[RPBE] single Ru_ad on Ru-substituted W(110) (top-layer Ru atomic fraction 0.25) (remark: not checked against measurements; the added element's arrangement is assumed): minimum activation energy for surface diffusion by hopping = 0.993 eV
[HSE06 on r2SCAN geometries] amorphous In-Ga-Zn oxide (In:Ga:Zn = 2:1:2), In atom (bonded to 4 O; to 5 O without the defect; 2.55 Å from the defect) at an O vacancy holding two H (charge 0; as two H on metals; the missing O was bonded to 3 In and 1 Ga; nearest metals Ga at 1.9 Å, In at 2.3 Å, In at 2.6 Å, In at 2.6 Å and Ga at 3.3 Å) (remark: such values missed their lab check, which had only other elements; a learned potential made the glass): quadrupole coupling constant C_Q of ¹¹⁵In = -287 MHz
[r²SCAN] bcc Mo(110) / Ti-terminated Mn5Si3-type Ti5Si3(10-10) junction, bottom-to-top order, 11:2 surface-cell match, maximum strain 1.1%, 8° twist between close-packed rows of successive crystals (remark: an idealized interface): interlayer distance, lower Mo to upper Ti₅Si₃ = 2.25 Å, smallest Mo–Si spacing between the lower Mo and the upper Ti₅Si₃ = 2.63 Å, smallest Mo–Ti spacing between the lower Mo and the upper Ti₅Si₃ = 2.41 Å
[r2SCAN-D4//ωB97X-D3(BJ)] the gas-phase dissociative electron attachment e⁻ + Zr(NEtMe)4 → Zr(NEtMe)3⁻ + NEtMe (remark: not checked against measurements): thermochemical reaction threshold ΔE(0 K) = 3.45 eV
[r²SCAN] amorphous oxide with a metal composition of In:Ga:Zn = 1:4:1, Ga atom (neighbours O at 1.83, 1.83, 1.85 and 1.91 Å; nearest metal In at 3.00 Å; 2.47 Å from the defect) at interstitial H (charge +1; as a hydroxyl; nearest metals Ga at 2.3 Å, Zn at 2.5 Å, Ga at 2.5 Å, Ga at 2.5 Å and Zn at 2.8 Å) (remark: not checked against measurements; a learned potential made the glass; without the cell's charged background, about 0.2 eV higher per unit of positive charge; with the core hole its sign may differ): initial-state ΔBE(Ga 1s) vs. the Ga mean in the defect-free film = 0.00 eV, initial-state ΔBE(Ga 1s) vs. the same atom without the defect = 0.39 eV
[rev-vdW-DF2] decomposition of chemisorbed or physisorbed AlHI₂ to surface-bound AlHI and I on Al/Ni-terminated NiAl(110) (remark: this method puts whole depositions too far uphill): reaction energy E_rxn, non-interacting separate adsorbates = -0.07 eV
[LDA + Landauer transport] Mn in fcc Rh (at the Σ3 (111)[11̄0] coherent twin STGB), sitting substitutionally on Rh positions, solute excess counted as 3.2 solute atoms per nm² (remark: the same calculation in r2SCAN missed its lab check on pure metals' clean boundaries; what a magnetic solute adds depends strongly on the functional; may not be converged): RA_↑ = 0.228 fΩ m², spin-resolved specific resistance (spin down) = 0.470 fΩ m²
[r2SCAN on r2SCAN+rVV10 geometries] SiN:H (amorphous, H content 20 at.%, model Si₄₄N₆₂H₂₆), one H2O molecule, at the minimum-energy site of one simulation cell, centre 2.12 Å from the closest atom of the guest-free glass, closest contact H···N = 1.88 Å (remark: not checked against measurements; the glass is a bond-switching model; for the intact gas, which may also react with the glass): energy of solution from the gas phase (negative if energetically favourable) = -0.21 eV
[RPBE ΔSCF on r2SCAN+rVV10 geometries] distorted form of the adsorbate-free c-TaN(100) surface, surface Ta atom (bonded to 5 N, and to F of the adsorbate; 0.5 Å below the adsorbate-free surface's top heavy atom) beside reacted HF (split into F (on Ta) and H (on Ta)), at a coverage of 0.65/nm² (remark: its lab check passed, but had no case like this; the thin slab distorts; the surface is metastable, as it has a lower form; the slab is probably too thin, so it may be 0.4 eV off; other products may be lower): Ta 4f7/2 relative binding energy (substrate line set to zero) = 0.25 eV
[ωB97M-V//ωB97X-D3(BJ)] gas-phase dissociative electron attachment e⁻ + RhCp(C2Me2) → Rh(C2Me2) + Cp⁻, C2Me2: 2-butyne (remark: not checked against measurements): thermochemical reaction threshold ΔE(0 K) = 1.92 eV
[ωB97M-V/SMD//B3LYP-D4 with no outer waters] the aqueous conversion of [Cu(C2H8N2)(OH)(H2O)2]⁺ (square pyramidal, doublet, ligand bound by 2 amine N) to [Cu(C2H8N2)(OH)(H2O)]⁺ (square planar, doublet, ligand bound by 2 amine N), balanced by liquid water; ligand, in any protonation state: ethylenediamine (remark: not checked against measurements): ΔG⦵ at 25 °C = 1.2 kJ/mol
[HISS] interstitial H near the a-HfO₂/a-InGaZn₄O₇ interface, site in a-InGaZn₄O₇ at 5.8 Å from interface no. 1, bound to 1 O in the +1 state and to 1 In in the -1 state, Fermi energy at the a-InGaZn₄O₇ valence band edge, vs. H₂ molecules (remark: one site in one model; not checked against measurements): formation energy for a defect charge of +1 = -3.20 eV, formation energy for a defect charge of -1 = 4.30 eV
[r2SCAN with a full core hole] amorphous In-Ga-Zn oxide (In:Ga:Zn = 2:1:1), O atom (neighbours Ga at 1.96 Å (which has 4 O), In at 2.12 Å (5 O), Zn at 2.13 Å (4 O), In at 2.16 Å (5 O)), defect-free, quenched sample 2, 1 eV broadening, energy scale calibrated to ZnO's measured peak (remark: such values missed their lab check; a learned potential made the glass): oxygen K-edge photoabsorption onset (defined by σ reaching 0.25 Mb) = 532.02 eV, center of gravity of the O K-edge absorption from 528 to 548 eV = 538.49 eV, O K-edge XANES peak energy (peak 1 of 3) = 534.2 eV, absorption peak position E_peak at the O K edge (peak 2 of 3) = 537.0 eV, E_peak (O K-edge absorption, peak 3 of 3) = 544.3 eV
[binary-encounter-Bethe (BEB) theory on Hartree-Fock orbitals with an ωB97M-V threshold] gaseous SbCl2(OEt), name: dichloro(ethoxo)antimony (remark: not checked against measurements): Maxwell-averaged electron ionisation rate coefficient ⟨σv⟩ at T_e = 2 eV = 2.5e-16 m³/s, Maxwell-averaged electron ionisation rate coefficient ⟨σv⟩ at T_e = 3 eV = 2.5e-15 m³/s, Maxwell-averaged electron ionisation rate coefficient ⟨σv⟩ at T_e = 5 eV = 1.9e-14 m³/s, Maxwell-averaged electron ionisation rate coefficient ⟨σv⟩ at T_e = 10 eV = 1.1e-13 m³/s
[HISS] beta-Si₃N₄, Siᵢ, spin-polarized, total moment 1 μB at charge state -3 and 0 μB at charge state -4, not the lowest-energy structure but a metastable one at charge state -3 (remark: an unsure charge correction; such barriers missed their lab check, and real ones can be far lower): electron capture barrier E_b (classical, CCD, initial charge state q = -3) = 0.00 eV, Marcus barrier for electron capture in charge state -3 = 0.00 eV
[r²SCAN] L1_2-ordered Al₃Li(111) with a single Cl adatom per supercell, surface unit cell of area 111 Å²: mean Al-Cl nearest-neighbour distance for bonds between added atoms and the substrate = 2.30 Å, mean Li-Cl nearest-neighbour distance for bonds between added atoms and the substrate = 2.33 Å
[BEEF-vdW on rescaled rev-vdW-DF2 geometries] substitutional Cu at a lattice site 2.3 Å below the stepped Ru(101̄5) surface (remark: the same calculation in rev-vdW-DF2 missed its lab check on pure metals): substitution energy E_sub (Cu on the Ru site, elemental solid reference states) = 0.71 eV, segregation energy relative to the equivalent site 3.9 Å below the surface (negative if this site is favored) = -0.09 eV
[ωB97M-V//r2SCAN+rVV10] bare alpha-Fe₂O₃(011̄2), reaction Fe* + NbF5(g) → [1 Nb in Fe's place, with 2 F adsorbed]* + FeF3(g) at a top Fe atom (originally bonded to 5 O), lateral cell area of 1.35 nm² (remark: not checked against measurements): reaction energy of the conversion = -0.33 eV
[r²SCAN] InGaZnO₄ in the amorphous phase, Ga atom (bonded to 4 O; 3.18 Å from the defect) at an O vacancy holding one H (charge +1; as H on metal; the missing O was bonded to 2 Ga and 1 Zn; nearest metals Zn at 2.2 Å, Ga at 2.2 Å, Ga at 2.4 Å, Zn at 2.8 Å and Ga at 3.2 Å) (remark: not checked against measurements; a learned potential made the glass; without the cell's charged background, about 0.2 eV higher per unit of positive charge; with the core hole its sign may differ): initial-state ΔBE(Ga 1s) vs. the Ga mean in the defect-free film = 0.01 eV, initial-state ΔBE(Ga 1s) vs. the same atom without the defect = 0.02 eV
[scalar-relativistic ωB97M-V] isolated neutral Co–Mo atom pair, lowest state found, referenced to the free atoms (remark: not checked against measurements): interaction energy at a separation of 0.6 Å = 995.8 eV, interaction energy at a separation of 0.7 Å = 534.0 eV, interaction energy at a separation of 0.8 Å = 296.8 eV, interaction energy at a separation of 0.9 Å = 171.4 eV, interaction energy at a separation of 1 Å = 101.2 eV, interaction energy at a separation of 1.1 Å = 59.87 eV
[r2SCAN+rVV10] TiN(100) (clean surface), bis(ethylcyclopentadienyl)ruthenium adsorbed on a full inhibitor layer of isopropanol (bound by iPrOH → C3H7O* + ½ H2; 5.0 per nm²), less one molecule per cell,, lateral cell area: 1.78 nm² (remark: not checked against measurements): molecular E_ads, negative for exothermic adsorption = -0.69 eV
[HSE06-D3(BJ)//r2SCAN+rVV10] amorphous Al₂O₃ surface bearing 7.2 OH groups per nm², reaction O-[C3H9Si]* + MoCp2H2 → O-MoH(C5H5)2* + [C3H9Si]H (MoCp2H2 = bis(cyclopentadienyl)dihydridomolybdenum) at a full inhibitor layer of (dimethylamino)trimethylsilane (bound by SiMe3(NMe2) + H* → SiC3H9* + C2H7N; 2.7 per nm²), less one molecule per cell,, lateral cell area: 1.11 nm² (remark: not checked against measurements; one patch of a glass that a learned potential made; the slab has a lower form): reaction energy from the separated reactants to the adsorbed products = 1.57 eV, energy of the separated products relative to the separated reactants = 1.53 eV
[GGA-PBEsol] W₂OsB₂ (Pnnm), r2SCAN-relaxed structure, c < a < b: Fermi velocity averaged over the Fermi surface = 3.72 ×10⁵ m/s
[r2SCAN+rVV10//rev-vdW-DF2] Ni₃Al₄ (Ia3̄d): ΔH_f(298 K), harmonic approximation = -0.641 eV per atom
[r2SCAN-D4//ωB97X-D3(BJ)] gas-phase dissociation Si(OMe)3(OtBu) → Si(OMe)2(OtBu) + OCH3 (remark: not checked against measurements): BDE(0 K) = 4.97 eV
[harmonic transition-state theory on optB88-vdW//rev-vdW-DF2] Co(CH₃)Cl(a) → CoCl(a) + CH₃(a), CoAl(110), Al/Co termination (remark: the same calculation in rev-vdW-DF2 missed its lab check on barriers; the program warned about an electronic state): log10 of the reverse rate constant in s⁻¹ at 300 °C, per site at unit coverages = 7.7
[one-shot HSE06 on r2SCAN+rVV10 orbitals and geometries] m-ZrO₂ (1̄11) slab in vacuum (P21/c, 6 cation layers), bare, doped with 1 Si for Zr per 44 Å² cell, dopants in the second cation layer (remark: the same calculation in r2SCAN+rVV10 missed its lab check): seg. energy vs. mid-slab position (negative = favourable) = -0.104 eV per Si
[rev-vdW-DF2] CH₃CHC adsorbed on C49 TiSi₂(021) with Si termination (a < c < b setting) (remark: this method missed its lab check): E_form using CH₄ gas and H₂ gas as references = 2.63 eV
[ωB97X-D3(BJ)] the product complex of the gas-phase abstraction MoCl4 + SiH3 → MoCl3 + SiH3Cl, quartet: Mo–Cl distance (bond broken in the reaction) = 2.94 Å, Mo-Cl MBO (bond broken on reaction) = 0.20, r_Si–Cl (bond formed during the reaction) = 2.08 Å, Si-Cl Mayer bond order (bond formed by the reaction) = 1.01
[ωB97M-V/SMD//B3LYP-D4 with 12 explicit outer waters and a learned potential's vibrations] aqueous conversion of [Sc(NH3)(H2O)7]³⁺ (square antiprismatic, singlet) to [Sc(NH3)(H2O)6]³⁺ (capped octahedral, singlet), liquid water as the balancing species (remark: not checked against measurements; unsure by about 10 kJ/mol): ΔG⦵ at 25 °C = 11.0 kJ/mol
[transition-state theory on rev-vdW-DF2//r2SCAN+rVV10] otherwise H-covered Si(001)-(2×1) with SB steps (rebonded), reaction Ge2H6(g) → GeH3* + GeH3* (dissociative adsorption) at the two atoms of the upper terrace's last dimer (bare Si and bare Si), 4.73 nm² slab cell (remark: r2SCAN+rVV10 missed its lab check on barriers): decadic logarithm of the rate per available site in 1/s, from the gas phase over the barrier, at 1 Torr and 400 °C = 0.7, decadic logarithm of the rate per available site in 1/s, from the gas phase over the barrier, at 1 Torr and 600 °C = 0.9, decadic logarithm of the rate per available site in 1/s, from the gas phase over the barrier, at 1 Torr and 800 °C = 1.1, decadic logarithm of the rate per available site in 1/s, from the gas phase over the barrier, at 1 Torr and 1000 °C = 1.2, log10[k(400 °C)/s⁻¹], starting from the adsorbed state = 9.3, log10[k(600 °C)/s⁻¹], starting from the adsorbed state = 10.0
[ωB97M-V//PBE0-D3(BJ)] gas-phase reaction BH2(OMe) → BH2 + OMe (remark: not checked against measurements): bond dissociation enthalpy at 298 K = 586.9 kJ/mol, reaction Gibbs free energy at 298 K and 1 bar = 539 kJ/mol, reaction Gibbs free energy at 500 K and 1 bar = 506 kJ/mol, reaction Gibbs free energy at 700 K and 1 bar = 473 kJ/mol